cubic yttrium rhodium antimonide Y4Rh7Sb6 (Im-3m)
functional: DFT-r2SCAN
reflectance (450 nm): 43 %
reflectance (550 nm): 50 %
reflectance (633 nm): 54 %
reflectance (650 nm): 54 %

Ba2PdAu3 (Pmm2)
functional: DFT-r2SCAN
reflectance (450 nm): 37 %
reflectance (550 nm): 39 %
reflectance (633 nm): 41 %
reflectance (650 nm): 42 %

κ-Zr9Mo4S
functional: DFT-r2SCAN
reflectance (450 nm): 56 %
reflectance (550 nm): 58 %
reflectance (633 nm): 58 %
reflectance (650 nm): 57 %

cubic Zr-Pd-Ga compound Zr6PdGa (Pm-3)
functional: DFT-r2SCAN
reflectance (450 nm): 60 %
reflectance (550 nm): 68 %
reflectance (633 nm): 74 %
reflectance (650 nm): 74 %

tetragonal lanthanum zinc aluminum germanide La2Zn4AlGe3 (P-4m2)
functional: DFT-r2SCAN
reflectance (450 nm): 57 %
reflectance (550 nm): 56 %
reflectance (633 nm): 55 %
reflectance (650 nm): 55 %

rhombohedral Ca-Au-Bi compound Ca2Au15Bi2 (R-3m)
functional: DFT-r2SCAN
reflectance (450 nm): 54 %
reflectance (550 nm): 63 %
reflectance (633 nm): 68 %
reflectance (650 nm): 69 %

Sr2GaBiAs (P21/m)
functional: r2SCAN+rVV10
reflectance (450 nm): 36 %
reflectance (550 nm): 32 %
reflectance (633 nm): 30 %
reflectance (650 nm): 31 %

Ba5SnGe2 (I4/mcm)
functional: DFT-r2SCAN
reflectance (450 nm): 37 %
reflectance (550 nm): 46 %
reflectance (633 nm): 43 %
reflectance (650 nm): 43 %

monoclinic Zr-Pd-Al compound ZrPd8Al2 (C2/m)
functional: DFT-r2SCAN
reflectance (450 nm): 56 %
reflectance (550 nm): 54 %
reflectance (633 nm): 54 %
reflectance (650 nm): 54 %

tetragonal Ca-La-Zn compound CaLa2Zn (P4/mmm)
functional: DFT-r2SCAN
reflectance (450 nm): 60 %
reflectance (550 nm): 61 %
reflectance (633 nm): 64 %
reflectance (650 nm): 65 %

orthorhombic V-Co-Rh compound V2Co3Rh3 (Pmmm)
functional: DFT-r2SCAN
reflectance (450 nm): 68 %
reflectance (550 nm): 68 %
reflectance (633 nm): 68 %
reflectance (650 nm): 68 %

Hf2MoPd (P4/mmm)
functional: DFT-r2SCAN
reflectance (450 nm): 49 %
reflectance (550 nm): 53 %
reflectance (633 nm): 52 %
reflectance (650 nm): 52 %